Simulation summary

Calculations on C5H5Cl3Ti (P21/m) (at 1.5 GPa) with HSE06+D3(BJ) (remark: doubtful: the cell may not be fully relaxed) yield a conduction-band effective mass of 3.73 m_0.
Calculations on SnTl2F6 (Fm-3m) with r²SCAN yield a conduction-band effective mass of 0.64 m_0.
Calculations on MnNaAsO4 (I-4) with DFT-LDA yield a conduction-band effective mass of 0.39 m_0.
With r²SCAN, we obtain for ZnSnSe (R3m) (remark: doubtful: it relaxed to a cell whose proportions differ from the given one's by over 8%) a conduction-band effective mass of 0.36 m_0.
Calculations on laughing gas (Pnma) with rev-vdW-DF2 yield a conduction-band effective mass of 1.88 m_0.
Calculations on C6H18SSi2 (C2/c) (under 8 GPa) with EV93 yield a conduction-band effective mass of 0.73 m_0.
With r²SCAN, we obtain for NaHCl2 (Pnnm) (+4.5% uniaxial strain along [010]) a conduction-band effective mass of 0.42 m_0.
Calculations on NaNCO (R3m) with DFT-LDA yield a conduction-band effective mass of 0.63 m_0.
Calculations on C4H5BrClN3 (P-1) (+4.5% biaxial strain in the (001) plane) with HSE06+D3 yield a conduction-band effective mass of 3.20 m_0.
With r²SCAN+D3(BJ), we obtain for sulphur dioxide (Aea2) (under 0.5 GPa) a conduction-band effective mass of 2.22 m_0.
Calculations on COSe (R3m) (under 1 GPa) with TASK (remark: doubtful) yield a conduction-band effective mass of 1.97 m_0.
With r²SCAN, we obtain for GaKTe2 (Cccm) a conduction-band effective mass of 0.85 m_0.
Calculations on half-Heusler TiNiPb (F-43m) with LDA (VWN) yield a conduction-band effective mass of 0.78 m_0.
Calculations on carbon dioxide (Pbcn) (under 3 GPa) with TASK (remark: doubtful) yield a conduction-band effective mass of 2.75 m_0.
Calculations on ZnHgCd2S4 (Pm) (under biaxial strain of +1.5% in the (001) plane) with r²SCAN yield a conduction-band effective mass of 0.13 m_0.
With TASK, we obtain for Si2H2Cl4 (P21/c) (remark: doubtful) a conduction-band effective mass of 2.86 m_0.
With r²SCAN, we obtain for cadmium metaborate (Cccm) a conduction-band effective mass of 0.51 m_0.
With HSE06+D3(BJ), we obtain for C2As2F12N2Te4 (P21/c) (under 4 GPa) a conduction-band effective mass of 1.16 m_0.
With r²SCAN+D3(BJ), we obtain for C6H3Cl2NO2 (P21/m) (at 2 GPa) (remark: doubtful: two programs disagree under rVV10) a conduction-band effective mass of 2.08 m_0.
With r²SCAN, we obtain for lanthanum stannate (Fd-3m) (ε_[001] = -3%, uniaxial) a conduction-band effective mass of 0.36 m_0.
With r²SCAN, we obtain for MgSn5O6 (P4mm) (+2% biaxial strain in the (001) plane, other dimensions held) a conduction-band effective mass of 0.39 m_0.
Calculations on Sc2GeO5 (C2/c) (ε_[010] = +1%, uniaxial) with GGA-PBEsol yield a conduction-band effective mass of 0.79 m_0.
With optB88-vdW, we obtain for C2N2O6S2 (C2/c) (under 6 GPa) a conduction-band effective mass of 2.68 m_0.
Calculations on C8H4P2 (P21/c) with HSE06+D3 (remark: doubtful) yield a conduction-band effective mass of 1.35 m_0.
Calculations on Mg6SnO8 (Fm-3m) (-1.5% biaxial strain in the (001) plane) with LAK yield a conduction-band effective mass of 0.36 m_0.
With r²SCAN, we obtain for LiNbRhTl (F-43m) a conduction-band effective mass of 0.35 m_0.
With vdW-DF2, we obtain for MgLi2Cl2Br2 (Cmmm) a conduction-band effective mass of 0.34 m_0.
With r²SCAN, we obtain for NbTaO5 (Pm) (under biaxial strain of +0.8% in the (001) plane) (remark: doubtful) a conduction-band effective mass of 0.50 m_0.
Calculations on TaYN2O (Fmmm) (cell parameters taken from LaTaN2O) with r²SCAN (remark: doubtful) yield a conduction-band effective mass of 0.43 m_0.
Calculations on GdOH (R-3m) with r²SCAN yield a conduction-band effective mass of 0.71 m_0.
With TM, we obtain for TiMg6Se8 (Fm-3m) a conduction-band effective mass of 1.14 m_0.
With rSCAN, we obtain for K3AlF6 (I4/mmm) a conduction-band effective mass of 0.60 m_0.